Computed values

HSE06+D3(BJ) gives ScVO2Cl2 (Pmm2) a max. atomic spin moment ms of 1.670 Bohr magnetons.
optB88-vdW predicts that ordered Ta0.25Nb1.75Pt (I4mm) has a D(E) averaged from about 0.4 eV below to about 0.4 eV above EF of 0.826 states/eV per atom.
rSCAN gives AlB2N3 (P3m1) (at 10 GPa) a calculated minimum direct band gap of 4.857 eV.
r2SCAN+D3(BJ) gives InAlSe3 (C2/m) (at 1.5 GPa) a calculated minimum direct band gap of 1.220 eV.
r2SCAN-L predicts that ordered NaAgCl1.5Br0.5 (P4/mmm) has a conduction-band effective mass of 0.32 m_0.
LAK gives ordered Zr0.5Ti0.5Al (P4/mmm) a D(E) averaged from about 0.4 eV below to about 0.4 eV above EF of 0.722 states/eV per atom.
DFT (r2SCAN) gives CoRh7 (Fm-3m) (remark: not the ground state) a magnetization M of 0.52 μB/atom.
DFT (PBEsol) gives K2ScInI4Br2 (P-1) a static εr of 12.8.
PET-MAD-S 1.6 (machine-learned potential) gives Ca3GeF2 (Cmcm) a volume of 21.6 Å³/atom.
HISS predicts that TaP2 (P-1) has a calculated band gap of 0.00 eV.
hybrid DFT (HSE06) predicts that TaSi (Pnma) (+1% uniaxial strain along [001]) has a lowest optical phonon frequency at Γ (imaginary shown as negative) of 99.54 cm-1.
DFT (PBEsol) gives Cs2MgC2O6 (R-3m) (remark: doubtful: it relaxed to a cell whose proportions differ from the given one's by over 8%; without LO-TO splitting) a highest-frequency Γ mode without LO–TO splitting of 1408 cm-1.
DFT (PBEsol) gives YZr5Al4 (P4/mmm) (remark: doubtful: the average over energy may be far from the value at the Fermi level itself, and can even change the other way) a D(E) averaged from about 0.2 eV below to about 0.2 eV above EF of 0.886 states/eV per atom.
DFT (PBEsol) predicts that CaLaAgGa (F-43m) has a lowest optical phonon frequency at Γ (imaginary shown as negative) of 73.99 cm-1.
DFT (r2SCAN) gives WAgGa (P4/nmm) a volume of 16.1 Å³/atom.
DFT (PBEsol) gives BaIn2AgZn (I4mm) a lowest optical phonon frequency at Γ (imaginary shown as negative) of 72.38 cm-1.
B1WC gives LiLaS2 (I4_1/amd) (on the lattice of LiYS2) a calculated band gap of 2.46 eV.
DFT (PBEsol) gives W2NiPt (Pmmm) (on the lattice of W2RuPt) an electron-phonon coupling constant λ of 0.769 and a mean free path of electrons at 300 K of 3.897 nm.
DFT (PBEsol) predicts that β-Ga2Se3 (+0.8% biaxial strain in the (001) plane) has a lowest optical phonon frequency at Γ (imaginary shown as negative) of 50.97 cm-1.
DFT (PBEsol) gives PtAg5 (P-6m2) a mean ρ0 × λ over crystal directions of 9.142 10⁻¹⁶ Ω m², a basal-plane ρλ of 7.597 10⁻¹⁶ Ω m², a ρ0 × λ (∥ c) of 15.41 10⁻¹⁶ Ω m², a total energy with respect to the P-62m structure of -17.50 meV/atom, a Voigt-Reuss-Hill Poisson ratio ν_VRH of 0.361 and a vL (polycrystal) of 3.989 km s⁻¹.
hybrid DFT (HSE06) gives BaSrCdB2O6 (Cm) a calculated minimum direct band gap of 4.765 eV.
RS-DDH gives CsRbTe (F-43m) a calculated minimum direct band gap of 3.873 eV.
DFT (r2SCAN) gives FeNi3Al4 (P4/mmm) (+1.2% biaxial strain in the (100) plane) a D(E) averaged from about 0.2 eV below to about 0.2 eV above EF of 0.566 states/eV per atom, a strain energy Es of 2.807 meV/atom and an average in-plane stress (tensile positive) of 3.191 GPa.
hybrid DFT (HSE06) gives NbPd (P4/nmm) a formation energy of -0.40 eV per atom.